{"formula": "amorphous indium gallium zinc oxide with an atomic ratio of In:Ga:Zn = 2:3:1", "case": "Ga atom (with a share of the trapped electrons; neighbours O at 1.85, 1.94 and 2.00 Å; nearest metal Ga at 2.47 Å; 0.93 Å from the defect) at an O vacancy (charge 0; the missing O was bonded to 2 Ga and 1 Zn; nearest metals Ga at 0.9 Å, Ga at 2.0 Å, Zn at 2.2 Å, Zn at 2.9 Å and Ga at 3.2 Å)", "xc": "r2SCAN meta-GGA", "remark": "such values missed their lab check; a learned potential made the glass; includes a lasting rearrangement of the glass", "C_Q(⁷¹Ga) [MHz]": -22.7, "EFG asymmetry parameter η": 0.69}
{"formula": "amorphous Ga-Zn oxide (Ga:Zn = 5:1)", "case": "Ga atom (bonded to 4 O at 1.84 to 1.86 Å), defect-free, quenched sample 6", "xc": "HSE06 on r²SCAN geometries", "remark": "such values missed their lab check; a learned potential made the glass", "C_Q(⁷¹Ga) [MHz]": 17.1}
{"formula": "amorphous indium gallium zinc oxide with an atomic ratio of In:Ga:Zn = 1:4:1", "case": "Ga atom (bonded to 4 O; 2.85 Å from the defect) at interstitial H (charge -1; as H on metal; nearest metals In at 1.9 Å, Ga at 1.9 Å, Zn at 2.6 Å, Ga at 2.8 Å and Zn at 3.1 Å)", "xc": "LAK on r²SCAN geometries", "remark": "such values missed their lab check; a learned potential made the glass; usually not the lowest form at this charge; includes a lasting rearrangement of the glass", "C_Q(⁷¹Ga) [MHz]": -19.8}
{"formula": "a-GaZnO (Ga:Zn = 1:1)", "case": "Ga atom (bonded to 4 O at 1.82 to 1.92 Å), melt-quench model no. 6, without defects", "xc": "HSE06 on r²SCAN geometries", "remark": "such values missed their lab check; a learned potential made the glass", "C_Q(⁷¹Ga) [MHz]": -19.0}
{"formula": "a-Ga2O3", "case": "Ga atom (bonded to 4 O; 3.52 Å from the defect) at an O vacancy with one H 2.9 Å away (charge -1; as H on metal; the missing O was bonded to 3 Ga; the metals nearest to the vacant site are Ga at 1.3 Å, Ga at 1.6 Å, Ga at 2.6 Å, Ga at 3.5 Å and Ga at 3.5 Å)", "xc": "LAK on r²SCAN geometries", "remark": "such values missed their lab check; a learned potential made the glass; metals trap two of the electrons", "C_Q(⁷¹Ga) [MHz]": -21.2}
{"formula": "amorphous In-Ga oxide (In:Ga = 1:1)", "case": "Ga atom (bonded to 4 O; 3.92 Å from the defect) at an O vacancy holding one H (charge -1; as H on metal; the missing O was bonded to 3 In and 1 Ga; nearest metals Ga at 1.5 Å, In at 2.4 Å, In at 2.4 Å, In at 2.5 Å and Ga at 3.6 Å)", "xc": "LAK on r²SCAN geometries", "remark": "such values missed their lab check; a learned potential made the glass; it may ionize in a larger cell; metals trap two of the electrons, and in HSE06 such forms are almost never as stable as charge +1", "C_Q(⁷¹Ga) [MHz]": 18.3}
{"formula": "amorphous indium gallium zinc oxide with an atomic ratio of In:Ga:Zn = 1:1:2", "case": "Ga atom (bonded to 4 O; 2.74 Å from the defect) at interstitial H (charge -1; as a hydroxyl; nearest metals Zn at 2.5 Å, Zn at 2.6 Å, Ga at 2.7 Å, In at 2.9 Å and Zn at 3.0 Å)", "xc": "HSE06 on r²SCAN geometries", "remark": "such values missed their lab check; a learned potential made the glass; metals trap two of the electrons, and in HSE06 such forms are almost never as stable as charge +1; includes a lasting rearrangement of the glass", "C_Q(⁷¹Ga) [MHz]": -8.2}
{"formula": "amorphous In-Ga oxide (In:Ga = 2:1)", "case": "Ga atom (bonded to 4 O; 3.97 Å from the defect) at an O vacancy holding one H (charge -1; as H on metal; the missing O was bonded to 4 In; nearest metals In at 2.0 Å, In at 2.2 Å, In at 2.4 Å, In at 2.6 Å and Ga at 3.4 Å)", "xc": "LAK on r²SCAN geometries", "remark": "such values missed their lab check; a learned potential made the glass; it may ionize in a larger cell; metals trap two of the electrons, and in HSE06 such forms are almost never as stable as charge +1; includes a lasting rearrangement of the glass", "C_Q(⁷¹Ga) [MHz]": -26.6}
{"formula": "a-InGaO (In:Ga = 1:2)", "case": "Ga atom (bonded to 4 O; 3.68 Å from the defect) at an O vacancy holding one H (charge -1; as H on metal; the missing O was bonded to 2 In and 2 Ga; nearest metals In at 1.8 Å, Ga at 2.0 Å, In at 2.1 Å, Ga at 2.5 Å and Ga at 3.7 Å)", "xc": "HSE06 on r²SCAN geometries", "remark": "such values missed their lab check; a learned potential made the glass; metals trap two of the electrons, and in HSE06 such forms are almost never as stable as charge +1", "C_Q(⁷¹Ga) [MHz]": 11.8}
{"formula": "amorphous In-Ga-Zn oxide (In:Ga:Zn = 10:1:1)", "case": "Ga atom (bonded to 4 O at 1.83 to 1.87 Å), defect-free, quenched sample 7", "xc": "r2SCAN meta-GGA", "remark": "such values missed their lab check; a learned potential made the glass", "C_Q(⁷¹Ga) [MHz]": -10.7, "EFG asymmetry parameter η": 0.47}
{"formula": "a-GaZnO (Ga:Zn = 1:5)", "case": "Ga atom (bonded to 4 O; 3.77 Å from the defect) at interstitial H (charge -1; as H on metal; nearest metals Zn at 1.5 Å, Zn at 2.0 Å, Zn at 2.7 Å, Zn at 2.8 Å and Zn at 3.0 Å)", "xc": "LAK on r²SCAN geometries", "remark": "such values missed their lab check; a learned potential made the glass; usually not the lowest form at this charge", "C_Q(⁷¹Ga) [MHz]": 11.8}
{"formula": "a-GaZnO (Ga:Zn = 2:1)", "case": "Ga atom (with a share of the trapped electrons; neighbours O at 1.83, 1.97 and 2.00 Å; nearest metal Ga at 2.46 Å; 2.41 Å from the defect) at interstitial H (charge -1; as a hydroxyl; nearest metals Zn at 2.4 Å, Ga at 2.4 Å, Ga at 2.4 Å, Zn at 2.5 Å and Ga at 2.6 Å)", "xc": "r2SCAN meta-GGA", "remark": "such values missed their lab check; a learned potential made the glass; metals trap two of the electrons; includes a lasting rearrangement of the glass", "C_Q(⁷¹Ga) [MHz]": -31.8, "EFG asymmetry parameter η": 0.69}
{"formula": "a-InGaZnO4 cooled at a rate of 3 × 10¹² K/s", "case": "Ga atom (bonded to 4 O and 1 H; to 4 O without the defect; 1.74 Å from the defect) at interstitial H (charge -1; as H on metal; nearest metals Zn at 1.6 Å, Ga at 1.7 Å, Zn at 3.0 Å, Ga at 3.2 Å and In at 3.3 Å)", "xc": "r2SCAN meta-GGA", "remark": "such values missed their lab check; a learned potential made the glass; usually not the lowest form at this charge; the sign means little, as η is near 1", "C_Q(⁷¹Ga) [MHz]": 13.3, "EFG asymmetry parameter η": 0.99}
{"formula": "a-InGaO (In:Ga = 1:5)", "case": "Ga atom (bonded to 5 O; to 4 O without the defect; 3.74 Å from the defect) at an O vacancy holding one H (charge -1; as H on metal; the missing O was bonded to 1 In and 2 Ga; nearest metals Ga at 1.7 Å, In at 1.8 Å, Ga at 2.2 Å, Ga at 3.2 Å and Ga at 3.3 Å)", "xc": "LAK on r²SCAN geometries", "remark": "such values missed their lab check; a learned potential made the glass; metals trap two of the electrons, and in HSE06 such forms are almost never as stable as charge +1", "C_Q(⁷¹Ga) [MHz]": -12.3}
{"formula": "amorphous Ga-Zn oxide (Ga:Zn = 1:2)", "case": "Ga atom (bonded to 4 O; 2.90 Å from the defect) at an O vacancy (charge +2; the missing O was bonded to 1 Ga and 2 Zn; nearest metals Zn at 2.3 Å, Zn at 2.6 Å, Ga at 2.9 Å, Zn at 3.1 Å and Zn at 3.1 Å)", "xc": "r2SCAN meta-GGA", "remark": "such values missed their lab check; a learned potential made the glass", "C_Q(⁷¹Ga) [MHz]": 26.9, "EFG asymmetry parameter η": 0.34}
{"formula": "amorphous In-Ga-Zn oxide (In:Ga:Zn = 1:2:1)", "case": "Ga atom (with a share of the trapped electrons; neighbours O at 1.87, 1.88 and 1.91 Å; nearest metal Ga at 2.70 Å; 1.58 Å from the defect) at an O vacancy (charge 0; the missing O was bonded to 1 In and 2 Ga; nearest metals Ga at 1.5 Å, Ga at 1.6 Å, In at 2.3 Å, Zn at 2.9 Å and Zn at 2.9 Å)", "xc": "r2SCAN meta-GGA", "remark": "such values missed their lab check; a learned potential made the glass; the sign means little, as η is near 1", "C_Q(⁷¹Ga) [MHz]": -8.2, "EFG asymmetry parameter η": 0.90}